[HSE06] C₉H₁₂Cl₂NO₄P in P1̄: computed band gap = 3.44 eV
[r2SCAN] WPdB (tungsten palladium boride) in Cmcm: elastic constant (C11) = 343 GPa, elastic constant (C12) = 249 GPa, elastic constant (C13) = 233 GPa, elastic constant (C22) = 323 GPa, elastic constant (C23) = 227 GPa, elastic constant (C33) = 376 GPa